When Hf5Sn3 (P63/mcm) is calculated with r2SCAN meta-GGA, the minimum Hf–Hf interatomic distance is 2.85 angstrom and the minimum Hf–Sn interatomic distance is 2.89 angstrom.